the aqueous cleavage of the Si-Ge bond of SiF3-Ge(SiH3)3 (a cluster model of SiGe) by HF, 3 further explicit waters, etchant at 1 mol/L, associative path / B3LYP-D4/C-PCM (remark: this method missed its lab check; B3LYP-D4 and ωB97M-V disagree, so the saddle may be misplaced; ωB97M-V's barriers for Ge and SiGe are far above those from measured etch rates) / rise in G at 25 °C evaluated between the same two points as the ωB97M-V barrier 96.9 kJ/mol
Si-N hydrolysis at Si(NH2)2-NH in the silicon nitride model ring Si(NH2)2NH(SiH2NH)3 (aq), 3 additional explicit water molecules, pure water, associative mechanism / B3LYP-D4/C-PCM (remark: this method missed its lab check; ωB97M-V's Si-N barriers are far below those from measured etch rates) / rise in G at 25 °C evaluated between the same two points as the ωB97M-V barrier 79.6 kJ/mol
oxidation of the Ge-Ge bond of cluster-model germanium, Ge(GeH3)2(OH)-GeH3, by H2O2 with added NH3 in water, multi-step oxidation pathway, 3 extra explicit waters, 1 mol L⁻¹ pre-associated etchant / B3LYP-D4/C-PCM (remark: this method missed its lab check; ωB97M-V's barriers for Ge and SiGe are far above those from measured etch rates) / rise in G at 25 °C evaluated between the same two points as the ωB97M-V barrier 96.1 kJ/mol
wet-etch step in which aqueous HF2⁻ breaks the Si-O bond of the SiO2 cluster model SiF3-OSi(OH)3, 4 additional explicit water molecules, 1 M etchant, associative mechanism / B3LYP-D4/C-PCM (remark: this method missed its lab check) / rise in G at 25 °C evaluated between the same two points as the ωB97M-V barrier 24.1 kJ/mol
Y–O bond cleavage in Y(OH)2(H2O)-OY(OH)2(H2O) (a cluster model of Y2O3) by H3PO4 in aqueous solution, 3 additional explicit waters, etchant concentration 1 mol/L, via initial coordination of the entering group to the metal / B3LYP-D4/C-PCM (remark: this method missed its lab check; the metal has fewer neighbors than in many solids, so may react far more easily than its film; the metal may hold too few waters; ωB97M-V's barriers on metals are below measured ones; forms with a further bridge, which can be much lower, were left out) / rise in G at 25 °C evaluated between the same two points as the ωB97M-V barrier 54.1 kJ/mol
wet-etch step in which aqueous NH2O⁻ breaks the Ge-Si bond of the SiGe cluster model Ge(SiH3)3-SiH3, direct mechanism with no adduct intermediate, 3 additional explicit waters, etchant concentration 1 mol/L / B3LYP-D4/C-PCM (remark: this method missed its lab check; rough, as its top isn't a saddle; ωB97M-V's barriers for Ge and SiGe are far above those from measured etch rates) / rise in G at 25 °C evaluated between the same two points as the ωB97M-V barrier 154.2 kJ/mol
aqueous cleavage of the Si-N bond of the silicon oxynitride cluster model Si(OSiH3)2(NH2)-NHSiH3 by HF with HCl, 3 extra explicit H2O, [preassociated etchant] = 1 M, associative mechanism / B3LYP-D4/C-PCM (remark: this method missed its lab check; probably overstates the barrier, as another protonated group would leave first; another path, with a much lower barrier, may be taken instead; ωB97M-V's Si-N barriers are far below those from measured etch rates) / rise in G at 25 °C evaluated between the same two points as the ωB97M-V barrier 28.1 kJ/mol
aqueous oxidation of the Si-Si bond of SiH(NH2)2-SiH3 (a cluster model of silicon-rich nitride) by H2O2, 3 additional explicit water molecules, 1 M etchant, stepwise oxidation / B3LYP-D4/C-PCM (remark: this method missed its lab check; rough, as its top isn't a saddle) / rise in G at 25 °C evaluated between the same two points as the ωB97M-V barrier 48.7 kJ/mol